First-principles data

Formula & Symmetry & System & Functional & Result \\
\hline
Ir$_3$Co$_5$ & I4/mmm, no. 139 & Al$_{Co}$ defect (next to 8 Co and 4 Ir), 1/20 substitution & DFT-r2SCAN & density of states within about 0.4 eV of the Fermi level 1.005 states/eV per atom; spin polarisation near the Fermi level -37.88 %; net spin moment of the cell 46.35 μB; largest spin moment on one atom 2.127 μB \\
InNiSn & F$\bar{4}$3m, no. 216 & - & HSEsol & density of states within about 0.4 eV of the Fermi level 0.291 states/eV per atom \\
Hf6TiN7 & R-3 & neutral N vacancy (next to 5 Hf and 1 Ti), 28-atom cell & DFT-r2SCAN & density of states within about 0.4 eV of the Fermi level 0.352 states/eV per atom \\
Ta$_2$Mo$_9$ & P$\bar{1}$, no. 2 & - & DFT-r2SCAN & density of states within about 0.4 eV of the Fermi level 0.473 states/eV per atom \\
CaRuGa$_2$ & R$\bar{3}$m, no. 166 & V$_{Ca}^{0}$ defect, periodic cell with 32 atoms & DFT-HSE06 & density of states within about 0.4 eV of the Fermi level 0.421 states/eV per atom \\
TiCo & Pm-3m & - & DFT-r2SCAN & density of states within about 0.4 eV of the Fermi level 0.647 states/eV per atom; spin polarisation near the Fermi level 63.16 %; largest spin moment on one atom 1.285 μB \\
La$_2$Pt$_4$ZnGa$_3$ & P$\bar{4}$m2, no. 115 & - & HISS & density of states within about 0.4 eV of the Fermi level 0.529 states/eV per atom \\
TiW$_7$ & P$\bar{4}$m2, no. 115 & Cr$_{W}$ defect (site 2 of 3), 1/28 substitution & DFT-PBEsol & density of states within about 0.4 eV of the Fermi level 0.673 states/eV per atom \\